Calculated properties

With DFT (LDA), we obtain for SrPbSe2(11-20) surface in No. 166 (4.4 Å film) an electron affinity of 2.40 eV.